DFT results

Crystal & Case & Functional & Remark & Free-surface segregation energy from its most stable form, off the lattice sites beside an empty Al site, in bulk Al (negative if bound) (solute at its most stable site on either fracture surface) [eV] \\
\hline
F at the Σ3 (111)[1-10] symmetric tilt grain boundary in fcc Al & one solute atom per 0.83 nm² & DFT-r2SCAN & not checked against measurements & -1.62 \\